Computed values

Crystal	Symmetry	Theory	Strength of the strongest infrared line [km/mol per formula unit]	Strength per volume of all the infrared lines [km/mol per Å³]	Share of the strongest infrared line in the strength of all [%]	Highest vibration at Γ, without the longitudinal shift [cm⁻¹]
Tb2MnSe4	Fd-3m	r2SCAN	1005	9.50	54	201
Cs$_{4}$P$_{2}$Se$_{9}$	C2/c	r2SCAN	578	3.51	30	479